formula	system	theory	remark	initial-state ΔBE(O 1s) vs. the O mean in the defect-free film [eV]	ΔE_B(O 1s, initial state) with respect to the same site in the defect-free cell [eV]
amorphous Ga-Zn-O with Ga:Zn = 2:1	O atom (bonded to 2 Ga and 1 Zn; 3.08 Å from the defect) at an O vacancy holding two H (charge +2; as one H on metal and a hydroxyl; the missing O was bonded to 2 Ga and 1 Zn; nearest metals Zn at 1.7 Å, Ga at 1.8 Å, Ga at 3.1 Å, Ga at 3.3 Å and Ga at 3.3 Å)	r2SCAN meta-GGA	not checked against measurements; a learned potential made the glass; includes a lasting rearrangement of the glass; without the cell's charged background, about 0.2 eV higher per unit of positive charge; with the core hole its sign may differ	-0.28	-0.15
non-crystalline In₂O₃	O atom (bonded to 3 In; 3.60 Å from the defect) at an O vacancy holding one H (charge +1; as H on metal; the missing O was bonded to 4 In; nearest metals In at 2.2 Å, In at 2.3 Å, In at 2.3 Å, In at 2.6 Å and In at 3.9 Å)	r2SCAN meta-GGA	not checked against measurements; a learned potential made the glass; without the cell's charged background, about 0.2 eV higher per unit of positive charge; with the core hole its sign may differ	0.01	0.06